| Compound | Case | Method | Remark | Result |
|---|---|---|---|---|
| low-cristobalite SiO2(101) (single-silanol coverage: 4.9 nm⁻²) | band of the O-H stretch of hydrogen-bonded OH bonded to Si (the higher in wavenumber of 2 such; one mode per cell) at the reacting site after the step O-SiMe3* + ZrCp(NMe2)3 → O-Zr(C5H5)(NMe2)2* + SiMe3(NMe2) (earlier: SiMe3(NMe2) binds at O-H and loses NMe2 as HNMe2), cell covering 1.6 square nanometres | rev-vdW-DF2 | the product may have lower forms | average length of the stretching bonds 0.991 Å |
| Ru(0001), with a quarter layer of O in hcp hollows (2×2) | band of the Ti-Cl stretch of Cl bonded to Ti (one mode per cell) at the reacting site after the step TiCl4 → TiCl3* + Cl*, 1.0 nm² cell | PBEsol | the product may have lower forms | average length of the stretching bonds 2.207 Å |
| bare MgO(100) | band of the C-H stretch of CH3 bonded to N (the 2nd highest in wavenumber of 3 such; 2 modes per cell) at the reacting site after the step SiMe3(NMe2) → SiMe3* + NMe2*, 1.4 nm² cell | r2SCAN+rVV10 | the product may have lower forms | average length of the stretching bonds 1.109 Å; longitudinal interatomic force constant (Cartesian IFC) of the bond 24.9 eV/Å² |
| β-Si3N4(0001) with 6.0 NH2 and 6.0 NH per nm² | band of the symmetric N-H stretch of hydrogen-bonded NH2 bonded to Si (one mode per cell) at the reacting site after the step N-H* + RuCp2 → N-Ru(C5H5)* + CpH, 1.5 nm² cell | PBEsol | the product may have lower forms | average length of the stretching bonds 1.026 Å |
| a-InGaZnO4 with 6.9 surface OH sites per nm² | band of the Ga-O stretch of O bonded to Ga, In and Sn (mixed with the Sn-O stretch of O bonded to Ga, In and Sn; one mode per cell) at the reacting site before the step O-SnMe3* + H2O → O-SnMe2(OH)* + CH4 (earlier: SnMe4 binds at O-H and loses Me as CH4), cell covering 1.2 square nanometres | r2SCAN+rVV10 | one small patch, and a learned potential made the glass | average length of the stretching bonds 1.854 Å; longitudinal interatomic force constant (Cartesian IFC) of the bond 12.3 eV/Å²; contribution of the assigned motion to the band 42 % |
| silicon (100)-(2×1) surface with one OH group and one hydrogen atom per dimer and the groups lined up on one side of the row | band of the O-H stretch of OH bonded to Si (one mode per cell) at the reacting site before the step O-H* + O-MoO2Cl* → (O)2MoO2* + HCl (earlier: MoO2Cl2 binds at O-H and loses Cl as HCl), cell covering 1.2 square nanometres | rev-vdW-DF2 | - | average length of the stretching bonds 0.974 Å |
| pristine Mo(110) | band of the symmetric C-H stretch of CH3 bonded to Al (one mode per cell) at the reacting site after the step AlMe3 → AlMe2* + Me*, cell covering 1.1 square nanometres | PBEsol | the product may have lower forms | average length of the stretching bonds 1.104 Å |
| hydroxylated monoclinic HfO2(-111), with 2.3 terminal OH and 2.3 bridging OH per nm² | band of the symmetric Hf-O stretch of OH bonded to two Hf (mixed with the symmetric Hf-O stretch of O bonded to two Hf; 3 modes per cell) at the reacting site before the step (O)2HfCl2* + H2O → (O)2HfCl(OH)* + HCl (earlier: HfCl4 binds at O-H and loses Cl as HCl, then the grafted group loses Cl as HCl to another O-H), 1.3 nm² cell | rev-vdW-DF2 | - | average length of the stretching bonds 2.133 Å |
| pristine Ir(111) | band of the C-H stretch of CH bonded to two C and Pt (2 modes per cell) at the reacting site after the step Pt(MeCp)Me3 → Pt(MeCp)Me2* + Me*, cell covering 1.0 square nanometres | rev-vdW-DF2 | other bonds also changed, which the equation doesn't show; the product may have lower forms | average length of the stretching bonds 1.092 Å |
| rutile-phase SnO2(110), clean | band of the antisymmetric Sn-O stretch of O bonded to Mo and three Sn (mixed with the Sn-O stretch of O bonded to Mo and Sn; the lower in wavenumber of 2 such; one mode per cell) at the reacting site after the step MoO2Cl2 → MoO2Cl* + Cl*, cell covering 1.3 square nanometres | PBEsol | the product may have lower forms | average length of the stretching bonds 2.108 Å |
| adsorbate-free InAs(110) | band of the Hf-Cl stretch of Cl bonded to Hf (the higher in wavenumber of 2 such; one mode per cell) at the reacting site after the step HfCl4 → HfCl3* + Cl*, cell covering 1.6 square nanometres | rev-vdW-DF2 | the product may have lower forms | average length of the stretching bonds 2.298 Å |
| hydroxylated h-La2O3(0001) slab carrying 10.0 OH groups per nm² | band of the O-H stretch of hydrogen-bonded OH bonded to three La (one mode per cell) at the reacting site after the step O-H* + O-HfCl3* → (O)2HfCl2* + HCl (earlier: HfCl4 binds at O-H and loses Cl as HCl), cell covering 1.2 square nanometres | r2SCAN+rVV10 | one of several forms of this termination; the product may have lower forms | average length of the stretching bonds 0.976 Å; longitudinal interatomic force constant (Cartesian IFC) of the bond 43.2 eV/Å²; H···O hydrogen-bond length 1.95 Å |